First-principles data

## a free-standing (001) film of 6 cation layers cut from polar orthorhombic (Pca21) HfO2, polar axis c, 1×2 cell, with 2 × (OH⁻ added on the positive face and H⁺ added on the negative face), doped with 2 Sc for Hf and 1 O vacancy per 52 Å² cell, dopants in the outermost cation layer at the polarization's negative face
r2SCAN+rVV10 results
remark: not checked against measurements
average ECN of Sc: 4.85
average Sc bond length: 2.061 angstrom
average atoms-in-molecules (AIM) charge on scandium: 2.08 e
minimum Sc–Sc separation: 3.72 angstrom
shortest Sc–V_O distance: 2.28 angstrom
mean change in the vectors of bonds distant from the dopant sites: 0.01 angstrom